First-principles data

At the DD-PBE0 on HSE06 geometries level, interstitial Al in alpha-Al2O3 (R-3c) (charge -2, spin 1/2, about C3 symmetry, nucleus: Al with 3 O at 1.81 Å and 1 Al at 2.25 Å, 4.67 Å from the atom with the most spin) (remark: the state is in doubt; the isotropic part lacks core polarization) shows a ²⁷Al isotropic hyperfine coupling constant of 12.9 MHz and an axial part b of the aluminum-27 hyperfine interaction (A∥ = A_iso + 2b) of 1.09 MHz.